We ran ωB97M-V//ωB97X-D3(BJ) on gaseous TaF4(NiPr2) (name: (diisopropylamido)tetrafluorotantalum) and found that its change in the anion's energy on relaxing from the neutral's geometry is -0.68 eV.
When gaseous NbCl4(OtBu) (name: (tert-butoxo)tetrachloroniobium) is calculated with ωB97M-V//ωB97X-D3(BJ), the change in the anion's energy on relaxing from the neutral's geometry is -0.38 eV.